Crystal; Symmetry; Case; Functional; Remark; Result
CdMgO₆WZn; No. 146; -; r2SCAN+D3(BJ)-ATM; -; theoretical minimum direct band gap 3.335 eV
Pd₂PtSn; No. 123; -3% (001) biaxial strain; PBEsol; without LO-TO splitting; highest phonon wavenumber at q = 0 (without LO–TO splitting) 225 1/cm
AgAu₂In₂Ni; No. 5; -; LDA; -; mean atomic volume 17.2 Å^3/atom
HfZr2AlC4; Pmmm; -; PET-OMAD-S (machine-learned potential); -; bulk modulus B_0 211 GPa
BaO₆PRh; No. 149; -; r2SCAN; without LO-TO splitting; highest phonon wavenumber at q = 0 (without LO–TO splitting) 751 1/cm
Ca₂O₃Sc; No. 71; -; HSE12; -; electronic density of states near the Fermi level (within about 0.2 eV) 0.212 states/eV per atom
Cd2Zn3O5; Cm; +1.2% uniaxial strain along [100]; HSE06; -; "maximum distance from Zn to its first-shell neighbors 2.005 Å; strain averaged over the two transverse directions -0.420 %"
Ga₃HfRh₆Zr₂; No. 71; at 7.5 gigapascals; SevenNet-0 (machine-learned potential); -; mean atomic volume 15.3 Å^3/atom
Zr8ZnCdGa2; P422; -; PET-OMAD-S (machine-learned potential); -; "polycrystalline shear wave velocity 2.252 km/s; Debye temperature from elastic constants 276.5 K"
As₂Nb₅P₄Ta; No. 44; -2% (001) biaxial strain; PET-OMAD-S (machine-learned potential); without LO-TO splitting; highest phonon wavenumber at q = 0 (without LO–TO splitting) 389 1/cm
FeB-type HfSi; -; -; r2SCAN; -; maximum distance from Si to its first-shell neighbors 2.878 Å
CaLa2Ir; R3m; at 6 GPa; r2SCAN; -; theoretical band gap 0.00 eV
CuIr₂Zn; No. 99; [100] axis strained by +1.5%, remaining dimensions unchanged; r2SCAN; -; "⟨d_NN⟩ 2.631 Å; min. Cu–1NN distance 2.603 Å; maximum distance from Cu to its first-shell neighbors 2.761 Å"
Ag₃Pt; No. 123; -; PBEsol; -; room-temperature resistivity 3.4 μΩ cm
C₄GaTa₂Ti; No. 10; -; r2SCAN; -; "density 10.15 g/cm³; ⟨d_NN⟩ 2.197 Å; lattice parameter a 5.427 Å; b-axis length 3.124 Å; cell length c 5.433 Å; ∠(a, c) of the conventional cell 110.5 degrees"
Pb₄S₃Se₂Sn; No. 107; -; PBEsol; -; lowest optical phonon frequency at Γ (imaginary shown as negative) 25.42 1/cm